Computed values

La4RhGa3 in Pmm2 by HSE06 → density of states N(E) averaged over approximately EF ± 0.4 eV 0.738 states/eV per atom
TaNb₂WS₈ in #187, neutral Ta-site vacancy (V_Ta), simulation box of 48 atoms by optB88-vdW → density of states N(E) averaged over approximately EF ± 0.4 eV 0.515 states/eV per atom
MgScZn₃ in #11, neutral native Sc interstitial (Scᵢ), simulation box of 40 atoms by LDA → density of states N(E) averaged over approximately EF ± 0.4 eV 0.543 states/eV per atom
CaSb₃ in #12 by r²SCAN → density of states N(E) averaged over approximately EF ± 0.4 eV 0.175 states/eV per atom
YScPt₂ in #11, Pt-site Ag (Ag_Pt) (10-fold site), 1 out of 16 by r²SCAN+rVV10 → density of states N(E) averaged over approximately EF ± 0.4 eV 0.504 states/eV per atom
Sn₂Pt₃S₂Se₈ in #156, S-site P (P_S) (next to 3 Pt), 1 out of 6 by rVV10 → density of states N(E) averaged over approximately EF ± 0.4 eV 0.213 states/eV per atom
Ba₅SbP₂ in #69, P-site Te (Te_P), 1 out of 8 by HSE06 → density of states N(E) averaged over approximately EF ± 0.4 eV 0.472 states/eV per atom
Zr3NbAl2C2 in P3m1 by LDA → density of states N(E) averaged over approximately EF ± 0.4 eV 0.420 states/eV per atom